Formula	Space group	Theory	Hill shear modulus [GPa]	Hill-averaged Young's modulus [GPa]	c11 [GPa]	c12 [GPa]	c13 [GPa]	c33 [GPa]
hexagonal TlGaSSe	P63mc	MACE-MPA-0+D3(BJ) (machine-learned potential)	12.29	32.26	58.63	20.48	14.07	46.37